[PBE+D3(BJ)] trigonal ReSSe in P-3m1 (remark: without LO-TO splitting): highest-frequency Γ mode without LO–TO splitting = 377 cm^-1
[PBE] L12 Ni3Pt in Pm-3m, at 6 GPa: volume = 11.9 Å3/atom
[PET-OMat-S+D3(BJ) (machine-learned potential)] trigonal S2Se2SnZr in P-3m1: elastic constant C44 = 13.94 GPa
[MACE-MPA-0 (machine-learned potential)] monoclinic Ag4O4PbSr in C2, +1.5% biaxial strain in the (010) plane: volume = 19.2 Å3/atom
[PBEsol] monoclinic ferrous chloride in C2/m, +3% biaxial strain in the (001) plane (remark: not the ground state; doubtful): density of states within about 0.4 eV of the Fermi energy = 1.021 states/eV per atom
[PBEsol] rhombohedral AlGaO3 in R32, +1% biaxial strain in the (0001) plane: out-of-plane strain ε_⊥ for the (0001) orientation = -0.662 %
[PET-OMAD-S (machine-learned potential)] PbSi2CGe2 in P3m1 (remark: without LO-TO splitting): highest-frequency Γ mode without LO–TO splitting = 802 cm^-1
[PBE] Si8GeCSn6 in Cm: density of states within about 0.4 eV of the Fermi energy = 0.214 states/eV per atom
[revPBE] rhombohedral AlNb in R-3m: volume = 17.6 Å3/atom
[PBEsol] trigonal Co2NiSi6 in P-3m1: cell parameter a = 3.758 Å, unit cell dimension c = 9.264 Å, density = 5.059 g/cm³, mean NN distance = 2.284 Å, minimum distance from Co to its nearest neighbors = 2.265 Å, first-shell Co bond distance (max.) = 2.313 Å
[r²SCAN] trigonal Au3In4Sn2 in P-3m1, +1.5% uniaxial strain along [0001]: density of states within about 0.2 eV of the Fermi energy = 0.341 states/eV per atom, energy difference ΔE with respect to the unstrained lattice = 1.138 meV/atom, uniaxial stress σ (positive in tension) = 1.066 GPa
[PET-MAD-S 1.6 (machine-learned potential)] monoclinic N5Nb4Ta in Cm, +1.5% biaxial strain in the (001) plane: volume = 11.2 Å3/atom